With rev-vdW-DF2, we obtain for [Al(CH3CH(CH2)CH3)2Br] adsorbed on the Al3Sc(111) slab with both Al and Sc in its terminating layer a nearest-neighbour distance from adsorbate Al to surface Al of 2.85 angstrom, a nearest-neighbour Al_ads–Sc_surf distance of 3.31 angstrom, a nearest-neighbour Br_ads–Sc_surf distance of 2.68 angstrom, an intramolecular Al–Br bond length of the adsorbed species of 2.51 angstrom, an intramolecular Al–C bond length of the adsorbed species of 2.01 angstrom and a r_max(C–C), adsorbate-internal bonds of 1.54 angstrom. With rev-vdW-DF2, we obtain for Al(CH3)3 adsorbed on Al-terminated θ-CuAl2(001) precovered with 15.7 Al per nm² (A = 1.46 nm²) (remark: the surface itself rearranges; an adsorbed state may be short-lived) a nearest-neighbour distance from adsorbate Al to surface Al of 2.67 angstrom, a nearest-neighbour C_ads–Al_surf distance of 2.11 angstrom and a maximum Al–C bond distance in the adsorbate of 2.26 angstrom. Calculations on AlH3Cl(ads) on RuAl(100) with Al termination with rev-vdW-DF2 yield a nearest-neighbour distance from adsorbate Al to surface Al of 2.60 angstrom, a nearest-neighbour Al_ads–Ru_surf distance of 2.63 angstrom, a nearest-neighbour Cl_ads–Al_surf distance of 2.42 angstrom, a nearest-neighbour H_ads–Al_surf distance of 1.77 angstrom, an intramolecular Al–Cl bond length of the adsorbed species of 2.32 angstrom and a maximum Al–H bond distance in the adsorbate of 1.77 angstrom. Calculations on AlH(CH3)2I(ads) on Al3Ti(110) with Al termination with rev-vdW-DF2 (remark: a bond is so stretched that an adsorbate may be little more than its pieces; some starts fell apart, so it may be short-lived) yield a nearest-neighbour distance from adsorbate Al to surface Al of 2.87 angstrom, a nearest-neighbour Al_ads–Ti_surf distance of 3.04 angstrom, a nearest-neighbour H_ads–Ti_surf distance of 1.82 angstrom, a nearest-neighbour I_ads–Al_surf distance of 2.86 angstrom, an intramolecular Al–C bond length of the adsorbed species of 1.99 angstrom and an intramolecular Al–H bond length of the adsorbed species of 1.77 angstrom. With rev-vdW-DF2, we obtain for AlH3I(ads) on Al3Ta(110) with Al termination a nearest-neighbour distance from adsorbate Al to surface Al of 2.68 angstrom, a nearest-neighbour Al_ads–Ta_surf distance of 2.72 angstrom, a nearest-neighbour H_ads–Al_surf distance of 1.73 angstrom, a nearest-neighbour I_ads–Al_surf distance of 2.88 angstrom, a maximum Al–H bond distance in the adsorbate of 1.89 angstrom and an intramolecular Al–I bond length of the adsorbed species of 2.72 angstrom. Calculations on Al(CH3CH(CH2)CH3)2(N(CH3)2) adsorbed on Al-terminated γ-TiAl(110) with rev-vdW-DF2 yield a nearest-neighbour distance from adsorbate Al to surface Al of 2.90 angstrom, a nearest-neighbour Al_ads–Ti_surf distance of 3.29 angstrom, a nearest-neighbour N_ads–Al_surf distance of 1.99 angstrom, a maximum Al–C bond distance in the adsorbate of 2.04 angstrom, a r_max(C–C), adsorbate-internal bonds of 1.55 angstrom and an intramolecular Al–N bond length of the adsorbed species of 2.02 angstrom.